B3LYP-D4/C-PCM run on Si-Si bond cleavage in Si(SiH3)F2-SiH3 (a cluster model of silicon) by OH⁻ in aqueous solution, 2 extra explicit H2O, [etchant] = 1 M, associative pathway (remark: this method missed its lab check) finished: ΔG(lower → upper point) at T = 25 °C using the barrier-determining pair from ωB97M-V = 53.3 kJ/mol
RPBE run on B transport along the coincidence interface of Ru(0001) with TiN(111), Ti-terminated, 16:13 supercell match, relative rotation 13.9°, with the strain (0.3% and 0.3%) applied to TiN (remark: the same calculation in r2SCAN missed its lab check; an idealized interface) finished: energy barrier for interstitial boron migration parallel to [2-1-10] = 1.89 eV, energy barrier for interstitial boron migration parallel to [01-10] = 1.89 eV
r2SCAN + Landauer transport run on Sn substituting for Ni at the Σ3 (111)[1-10] symmetric tilt grain boundary in CsCl-type NiAl, 7.04 solute atoms per nm² (remark: this method missed its lab check on pure metals' clean boundaries; the solute changed the boundary's structure; may not be converged) finished: ΔRA relative to the clean boundary = 0.457 fΩ m², area-specific resistance = 1.16 fΩ m², average electron reflection coefficient = 55.5 %, Landauer conductance per unit area = 0.4801 ×10¹⁵ S/m²
ωB97M-V//r2SCAN+rVV10 run on O3 on Ge(111) whose top Ge atoms each carry one H, coverage 0.80 per nm², reacted: split into O (on Ge) and O2 (on Ge), 1 O-O bond opened (remark: not checked against measurements; other products may be lower) finished: reaction energy for chemisorption from the gas, with reaction at the surface (negative = exothermic) = -5.07 eV
HSE06 on r2SCAN geometries run on amorphous In-Ga-Zn oxide (In:Ga:Zn = 2:1:3), Zn atom (bonded to 4 O; 2.81 Å from the defect) at an O vacancy (charge +2; the missing O was bonded to 3 In and 1 Zn; nearest metals In at 2.1 Å, In at 2.4 Å, In at 2.7 Å, Zn at 2.8 Å and Zn at 3.4 Å) (remark: such values missed their lab check; a learned potential made the glass; includes a lasting rearrangement of the glass) finished: ⁶⁷Zn NQCC (C_Q) = 20.2 MHz
DFT-r2SCAN run on amorphous multicomponent oxide with In, Ga and Zn cations in a mole ratio of 1:1:2, O atom (bonded to 2 Ga and 1 Zn; 3.16 Å from the defect) at an O vacancy (charge 0; the missing O was bonded to 2 Ga and 1 Zn; nearest metals Zn at 1.5 Å, Ga at 1.8 Å, Ga at 2.1 Å, Zn at 3.1 Å and Zn at 3.3 Å) (remark: not checked against measurements; a learned potential made the glass; includes a lasting rearrangement of the glass; with the core hole its sign may differ) finished: initial-state ΔBE(O 1s) vs. the O mean in the defect-free film = 0.04 eV, defect-induced initial-state shift in the O 1s binding energy of the same atom = -0.18 eV
HSE06 ΔSCF on r2SCAN+rVV10 geometries run on bare monoclinic HfO2(-111), C atom (bonded to H, 2 C and Mg; one of 3 alike) of intact adsorbed MgCp2, coverage 0.76 per nm² (remark: not checked against measurements; partly dissociated, with a bond stretched by over 18%) finished: C 1s core-level shift with respect to C bound to H, 2 C and Mg in gas-phase magnesocene = -0.69 eV
DFT-r2SCAN run on AlP (F-43m), in shear on (111) along [-1-12], other stresses relaxed finished: separation of the aluminum–phosphorus neighbours most extended by the load when sheared to 17.5% strain = 2.402 Å, separation of the aluminum–phosphorus neighbours most extended by the load when sheared to 21% strain = 2.419 Å, separation of the aluminum–phosphorus neighbours most extended by the load when sheared to 24.5% strain = 2.441 Å
HSE06 on r2SCAN geometries run on amorphous multicomponent oxide with In, Ga and Zn cations in a mole ratio of 1:2:1, Ga atom (bonded to 4 O; 3.34 Å from the defect) at interstitial H (charge -1; as H on metal; nearest metals Ga at 1.6 Å, Zn at 2.1 Å, In at 2.8 Å, Zn at 3.0 Å and Zn at 3.2 Å) (remark: such values missed their lab check; a learned potential made the glass; usually not the lowest form at this charge) finished: ⁷¹Ga C_Q = 11.2 MHz
LAK on r2SCAN geometries run on a-InZnO (In:Zn = 1:5), O atom (bonded to 2 In and 1 Zn at 1.91 to 2.13 Å), defect-free, melt-quenched sample 5 (remark: such values missed their lab check; a learned potential made the glass) finished: ¹⁷O NMR quadrupolar coupling parameter C_Q = 4.04 MHz
PBEsol ΔSCF on r2SCAN+rVV10 geometries run on bare W(110), C atom (bonded to 3 H and C; one of 4 alike) of intact adsorbed SiH3(NiPr2), coverage 0.88 per nm² (remark: its lab check passed, but had no case like this; partly dissociated, with a bond stretched by over 18%; at best metastable, as a reacted form is lower; the hole is probably overscreened in this small cell) finished: C 1s core-level binding energy (CLBE, Fermi-level reference, aligned to one measured peak) = 285.02 eV
optB86b-vdW run on a bilayer of SnSSe (S-Sn-Se from the bottom) on SnSSe (Se-Sn-S from the bottom) in AcB AcB stacking, sites lettered from the bottom, anions in capitals (remark: not checked against measurements) finished: valence band maximum with respect to the top-surface vacuum level = -6.123 eV, conduction band edge with respect to the vacuum level above the slab = -5.322 eV
r2SCAN+rVV10 run on organosilicate glass (SiCOH) with one methyl group to three Si (modelled as Si30C10O55H30), reaction Si-CH3 + HBr → Si-Br + CH4 of one molecule with one Si-CH3 bond, at one 1.84 Å bond picked for a low product, with the attacked Si bonded to 3 O and 1 C, and the leaving C to 3 H and 1 Si at angles of 111°, 111° and 111° to the bond (remark: not checked against measurements; the glass is a bond-switching model) finished: pre-reactive complex energy relative to the separated reactants (free molecule and empty glass) = -0.44 eV
DFT-r2SCAN run on cubic NiSi2 (Fm-3m), migration of the silver interstitial finished: Bader charge on Ag in the most stable configuration = -0.20 e, magnetic moment of the silver atom in the minimum-energy configuration = 0 Bohr magnetons, ground-state relaxation volume = 20.4 Å3, shortest Ag-Si distance in the lowest-energy state = 2.48 Å, shortest Ag-Ni distance in the lowest-energy state = 2.53 Å
HSE06 on r2SCAN+rVV10 geometries run on polar Pca2₁ phase of Hf0.5Zr0.5O2 doped with C on 1.56% of anion sites and compensated by vacancies on 1.56% of O sites, unstressed, one Hf16Zr16CO62 SQS, uniform polarization inversion, SA-type oxygen displacement across the cation planes, Pbcm structure on the path (remark: not checked against measurements) finished: polarization reversal barrier = 202.4 meV per formula unit
DFT-r2SCAN run on amorphous In-Ga-Zn oxide (In:Ga:Zn = 3:2:1), O atom (bonded to 1 In, 1 Ga and 1 Zn; 2.57 Å from the defect) at an O vacancy holding one H (charge -1; as H on metal; the missing O was bonded to 1 In and 2 Ga; nearest metals Ga at 1.8 Å, In at 2.4 Å, Ga at 2.8 Å, In at 3.4 Å and Ga at 3.5 Å) (remark: not checked against measurements; a learned potential made the glass; it may ionize in a larger cell; metals trap two of the electrons, and in HSE06 such forms are almost never as stable as charge +1; without the cell's charged background, about 0.2 eV higher per unit of positive charge; with the core hole its sign may differ) finished: initial-state ΔBE(O 1s) vs. the O mean in the defect-free film = -0.17 eV, defect-induced initial-state shift in the O 1s binding energy of the same atom = 0.28 eV